DFT (PBEsol) gives Si1 Zr2 in I4/mcm, no. 140 (under uniaxial strain of -1.2% in the [110] direction) a density of states within about 0.2 eV of the Fermi level of 0.561 states/eV per atom, an energy relative to the unstrained cell of 1.945 meV/atom and a uniaxial stress, positive in tension of -2.459 GPa.
hybrid DFT (HSE06) gives ZnIn2GeAs4 in I-42m a volume of 25 Å³/atom.